With r2SCAN + SOC, we obtain for electrons in LiCaMgSiN3 (space group C2/m) a thermopower S with 1e+18 carriers/cm³ at 600 K of -660 μV/K, a thermopower S with 1e+19 carriers/cm³ at 600 K of -462 μV/K, a thermopower S with 1e+20 carriers/cm³ at 600 K of -267 μV/K and a thermopower S with 1e+21 carriers/cm³ at 600 K of -102 μV/K.

Calculations on electron transport in Ca4Bi2Te (space group I-42d) with r2SCAN + SOC (remark: The undoped crystal's own electrons and holes change the coefficient by 10 μV/K or more up to 10¹⁹ per cm³ at 900 K, and the second set's often at heavier doping and lower temperature too. Those values hang on the gap, and on giving electrons and holes the same relaxation time. r2SCAN usually makes a gap too narrow. HSE06 gives these bands a gap of 1.19 eV) yield a thermopower S with 1e+18 carriers/cm³ at 600 K of -770 μV/K, a thermopower S with 1e+19 carriers/cm³ at 600 K of -573 μV/K, a thermopower S with 1e+20 carriers/cm³ at 600 K of -375 μV/K and a thermopower S with 1e+21 carriers/cm³ at 600 K of -184 μV/K.

Calculations on hole transport in antifluorite Mg2Ge (space group Fm-3m) with HSE06 + SOC yield a thermopower S with 1e+18 carriers/cm³ at 600 K of 270 μV/K, a thermopower S with 1e+19 carriers/cm³ at 600 K of 407 μV/K, a thermopower S with 1e+20 carriers/cm³ at 600 K of 228 μV/K and a thermopower S with 1e+21 carriers/cm³ at 600 K of 84 μV/K.

Calculations on hole transport in BiSiF7 (space group P21) with r2SCAN + SOC yield a thermopower S with 1e+18 carriers/cm³ at 600 K of 718 μV/K, a thermopower S with 1e+19 carriers/cm³ at 600 K of 520 μV/K, a thermopower S with 1e+20 carriers/cm³ at 600 K of 322 μV/K and a thermopower S with 1e+21 carriers/cm³ at 600 K of 129 μV/K.

With r2SCAN + SOC, we obtain for hole transport in ScGaO3 (space group P63cm) a thermopower S with 1e+18 carriers/cm³ at 600 K of 836 μV/K, a thermopower S with 1e+19 carriers/cm³ at 600 K of 637 μV/K, a thermopower S with 1e+20 carriers/cm³ at 600 K of 439 μV/K and a thermopower S with 1e+21 carriers/cm³ at 600 K of 241 μV/K.

With r2SCAN + SOC, we obtain for electron transport in Ag3VSe2S2 (space group Cmm2) (remark: The undoped crystal's own electrons and holes change the coefficient by 10 μV/K or more up to 10¹⁸ per cm³ at 600 K and up to 10²⁰ at 900 K, and the second set's often at heavier doping and lower temperature too. Those values, of which some even have their sign reversed, hang on the gap, and on giving electrons and holes the same relaxation time. r2SCAN usually makes a gap too narrow. HSE06 gives these bands a gap of 1.57 eV; The electrons are so heavy that they may hop rather than move in bands, which the calculation assumes) a thermopower S with 1e+18 carriers/cm³ at 600 K of -297 μV/K, a thermopower S with 1e+19 carriers/cm³ at 600 K of -651 μV/K, a thermopower S with 1e+20 carriers/cm³ at 600 K of -461 μV/K and a thermopower S with 1e+21 carriers/cm³ at 600 K of -261 μV/K.

Calculations on electrons in C2H6KN4O4P (space group Fdd2) with r2SCAN + SOC (remark: The electrons are so heavy that they may hop rather than move in bands, which the calculation assumes) yield a thermopower S with 1e+18 carriers/cm³ at 600 K of -832 μV/K, a thermopower S with 1e+19 carriers/cm³ at 600 K of -634 μV/K, a thermopower S with 1e+20 carriers/cm³ at 600 K of -436 μV/K and a thermopower S with 1e+21 carriers/cm³ at 600 K of -236 μV/K.

Calculations on electron transport in cubic CaTa2O6 with HSE06 + SOC yield a thermopower S with 1e+18 carriers/cm³ at 600 K of -612 μV/K, a thermopower S with 1e+19 carriers/cm³ at 600 K of -415 μV/K, a thermopower S with 1e+20 carriers/cm³ at 600 K of -229 μV/K and a thermopower S with 1e+21 carriers/cm³ at 600 K of -92 μV/K.